First-principles data

LDA gives Ag3 Cu1 S2 in R-3m a min. optical phonon freq. at Γ (imag. as negative) of -41.70 cm^-1.
PBEsol predicts that BaAg2Si2 in I4/mmm has a min. optical phonon freq. at Γ (imag. as negative) of 72.99 cm^-1.
HSE06 predicts that Al1 B1 Cu2 Se4 in I-4 (under uniaxial strain of -1.5% in the [001] direction) has a min. optical phonon freq. at Γ (imag. as negative) of 64.49 cm^-1.
PBEsol gives Fr2K2OBr2 in I4/mmm (on the lattice of Fr2K2OI2) a min. optical phonon freq. at Γ (imag. as negative) of 26.94 cm^-1.
PBEsol predicts that Cu3 Nb1 in P4/nmm has a min. optical phonon freq. at Γ (imag. as negative) of 68.92 cm^-1.
PBEsol gives Ag2 Sr1 Te2 in P-3m1 a min. optical phonon freq. at Γ (imag. as negative) of 31.92 cm^-1.
MACE-MPA-0 (machine-learned potential) gives Ir2 Mo1 Ti3 in Cmmm a min. optical phonon freq. at Γ (imag. as negative) of 85.33 cm^-1.
PBEsol predicts that Al2 Se3 in Cc ((001) plane strained biaxially by -1%) has a min. optical phonon freq. at Γ (imag. as negative) of 48.53 cm^-1, a mean electronic dielectric constant ε∞ of 6.449 and a direction-averaged n(0) of 2.540.
r2SCAN gives Nb2 O7 Sr2 in C2/m a min. optical phonon freq. at Γ (imag. as negative) of 85.75 cm^-1.
PBEsol predicts that Cd2HgTe3 in Imm2 has a min. optical phonon freq. at Γ (imag. as negative) of 26.10 cm^-1, a lattice thermal conductivity (κxx + κyy + κzz)/3 at room temperature of 1.977 W m⁻¹ K⁻¹ and an orientation-averaged phonon thermal conductivity at room temperature for isotopically pure material of 1.986 W m⁻¹ K⁻¹.
PBEsol gives Al1 O3 Y1 in R-3c ((0001) plane strained biaxially by +2.4%) a min. optical phonon freq. at Γ (imag. as negative) of 58.11 cm^-1.
SevenNet-0+D3(BJ) (machine-learned potential) predicts that Ga2 In2 S3 Se1 in Cm ((100) plane strained biaxially by +1%) has a min. optical phonon freq. at Γ (imag. as negative) of 32.27 cm^-1.
r2SCAN+rVV10 gives MoO3-II in P21/m (+3% biaxial strain in the (001) plane) a min. optical phonon freq. at Γ (imag. as negative) of 102.7 cm^-1.
PBEsol predicts that Ag3 K1 Na2 P1 Sb1 in R3m has a min. optical phonon freq. at Γ (imag. as negative) of 56.09 cm^-1.
PBEsol gives Ga3AlPAs3 in Pmm2 (+1.5% biaxial strain in the (001) plane, other dimensions held) a min. optical phonon freq. at Γ (imag. as negative) of 72.65 cm^-1.
PBEsol gives Bi3 Sr2 in Immm a min. optical phonon freq. at Γ (imag. as negative) of 38.18 cm^-1.
PBEsol predicts that NaCa3Zn2 in P4mm (on the lattice of SrCa3Zn2) has a min. optical phonon freq. at Γ (imag. as negative) of 44.32 cm^-1.
PET-MAD-S 1.6 (machine-learned potential) predicts that Cu2 S1 Se3 Sn1 Zn1 in Cm has a min. optical phonon freq. at Γ (imag. as negative) of 63.34 cm^-1.
r2SCAN predicts that Ir2 Ni1 in P-3m1 (under uniaxial strain of +1% in the [11-20] direction) has a min. optical phonon freq. at Γ (imag. as negative) of 94.06 cm^-1.
r2SCAN predicts that Cl6 K1 Li1 Pd1 in P312 has a min. optical phonon freq. at Γ (imag. as negative) of 46.28 cm^-1, a mean electronic dielectric constant ε∞ of 3.313 and a direction-averaged n(0) of 1.820.
PBEsol predicts that Al1 Pd6 Ta1 in P4/mmm has a min. optical phonon freq. at Γ (imag. as negative) of 108.2 cm^-1.
PBEsol gives Cu3Au-type PdCu3 (pressure: 3 GPa) a min. optical phonon freq. at Γ (imag. as negative) of 157.3 cm^-1.
SevenNet-0 (machine-learned potential) predicts that Au1 Pd3 in I4/mmm (pressure: 2 GPa) has a min. optical phonon freq. at Γ (imag. as negative) of 91.93 cm^-1.
r2SCAN predicts that NbMnRuIr in F-43m (-0.5% biaxial strain in the (111) plane) has a min. optical phonon freq. at Γ (imag. as negative) of 180.0 cm^-1.